molysite (FeCl3) (R-3): theory against experiment

Lattice constant c. Calculations give 16.91 Å with rVV10. Experiment gives 17.41 Å (298 K).